Computed values

Within GGA-PBEsol, the band of the wag of NH2 bonded to Si (mixed with the motion of the slab's own bonds; one mode per cell) at the reacting site after the step NH3(g) → NH2* + H* (at two bonded surface atoms (bare Si and bare Si)) on otherwise H-covered Si(110) (1.3 nm² cell) (remark: the product may have lower forms) is found to have a band position (harmonic approximation) of 444 cm-1.
Mg on Si's site next to a vacancy of N in β-Si3N4 [P63/m] (charge -1, Cs symmetry, local vibrational mode: the highest of 2, mostly of atoms other than the defect's Mg) was studied in r²SCAN, where its harmonic wavenumber ν̃ equals 1196 cm-1.
The band of the O-H stretch of OH bonded to two Al (the lower in wavenumber of 2 such; one mode per cell) at the reacting site before the step O-H* + MoCl5 → O-MoCl4* + HCl on OH-terminated α-Al2O3(0001) with 15.3 bridging OH nm⁻² (1.4 nm² cell) was studied in r2SCAN+rVV10 (remark: such values missed their lab check in r2SCAN+rVV10), where its band position (harmonic approximation) equals 3805 cm-1, its band position with Morse anharmonic correction equals 3618 cm-1 and its harmonic frequency with H replaced by D equals 2768 cm-1.
The band of the antisymmetric Si-O stretch of O bonded to two Si (one mode per cell) at the reacting site after the step O-H* + Si(nPr)Cl3 → O-Si(nPr)Cl2* + HCl on OH-terminated amorphous SiO2 (4.1 OH nm⁻²) (1.5 nm² cell) was studied in r2SCAN+rVV10 (remark: such values missed their lab check in r2SCAN+rVV10; one small patch, and a learned potential made the glass; the product may have lower forms), where its band position (harmonic approximation) equals 1149 cm-1 and its harmonic frequency with H replaced by D equals 1153 cm-1.
Within rev-vdW-DF2, the band of the O-H stretch of hydrogen-bonded OH bonded to two Hf (2 modes per cell) at the reacting site before the step O-H* + HfCl4 → O-HfCl3* + HCl on hydroxyl-terminated monoclinic HfO2(-111) with 2.3 terminal and 2.3 bridged OH per nm² (1.3 nm² cell) (remark: such values missed their lab check in r2SCAN+rVV10) is found to have an intensity-weighted average harmonic wavenumber of 2947 cm-1.
An interstitial H atom complexed with a N interstitial (H_i–N_i) in wurtzite AlN [P63mc, #186] (charge 0, C1 symmetry, local vibrational mode: the highest of 4, mainly a stretch of N-H) was studied in RPBE at r2SCAN's lattice, where its harmonic wavenumber ν̃ equals 3191 cm-1.
Within RPBE at r2SCAN's lattice, a C-on-Si antisite defect (C_Si) in 4H-SiC (4H polytype, charge 0, C3v symmetry, local vibrational mode: the highest of 3, mostly of atoms other than the defect's C, in a phonon gap) (remark: its lab check passed, but had no case like this) is found to have a harmonic wavenumber ν̃ of 722 cm-1.
The band of the antisymmetric Si-C stretch of CH3 bonded to Si (mixed with the rock of CH3 bonded to Si; one mode per cell) at the reacting site after the step O-H* + SiMe3(NMe2) → O-SiMe3* + HNMe2 on hydroxylated MgO(111), with 13.1 bridging OH per nm² (0.9 nm² cell) was studied in r2SCAN+rVV10 (remark: such values missed their lab check in r2SCAN+rVV10; the product may have lower forms), where its band position (harmonic approximation) equals 649 cm-1 and its harmonic frequency with H replaced by D equals 541 cm-1.
C on S's site in 2H-MoS2 [P63/mmc] (2H polytype, at the measured lattice, charge 0, C3v symmetry, local vibrational mode: the highest of 2, 2-fold degenerate) was studied in GGA-PBEsol, where its harmonic wavenumber ν̃ equals 621 cm-1.
A La atom occupying a Zr lattice site complexed with an interstitial H atom (La_Zr–H_i) in monoclinic ZrO2 [P21/c, #14] (charge -2, C1 symmetry, local vibrational mode: the 2nd highest of 3) was studied in HSE06 at r2SCAN's lattice, where its harmonic vibrational frequency (72-site supercell, single k-point) equals 1243 cm-1.
An In atom occupying a Ga lattice site complexed with an interstitial H atom (In_Ga–H_i) in wurtzite GaN [P63mc, #186] (charge -1, Cs symmetry, local vibrational mode: the 3rd highest of 3) was studied in r²SCAN, where its harmonic wavenumber ν̃ equals 1202 cm-1, its harmonic vibrational frequency (72-site supercell, single k-point) equals 1205 cm-1 and its wavenumber ν̃ in the harmonic approximation for ²H on the defect's H site equals 889 cm-1.
Within ωB97X-D3(BJ), gaseous MoO2Cl⁺ (singlet, cation of: chlorodioxomolybdenum) is found to have an ω_harm (mode 1 of 6, numbered by increasing wavenumber) of 206 cm-1, an ω_harm (mode 2 of 6, numbered by increasing wavenumber) of 216 cm-1, an ω_harm (mode 3 of 6, numbered by increasing wavenumber) of 397 cm-1, an ω_harm (mode 4 of 6, numbered by increasing wavenumber) of 514 cm-1, an ω_harm (mode 5 of 6, numbered by increasing wavenumber) of 1103 cm-1 and an ω_harm (mode 6 of 6, numbered by increasing wavenumber) of 1152 cm-1.
The band of the Ge-H stretch of GeH bonded to three Ge (one mode per cell) at the reacting site before the step SiH2Cl2(g) → SiHCl2* + H* (at two bonded surface atoms (bare Ge and bare Ge)) on H-terminated Ge(110) (apart from the reaction site) (1.4 nm² cell) was studied in r2SCAN+rVV10, where its band position (harmonic approximation) equals 2020 cm-1, its band position with Morse anharmonic correction equals 1939 cm-1 and its harmonic frequency with H replaced by D equals 1438 cm-1.
Within HSE06 at r2SCAN's lattice, interstitial H in C [Fd-3m] (charge +1, C1 but nearly C2 symmetry, local vibrational mode: the highest of 2, an asymmetric C-H-C stretch) (remark: rough, as the stretch pulls hard on its neighbours) is found to have a harmonic vibrational frequency (96-site supercell, single k-point) of 2868 cm-1.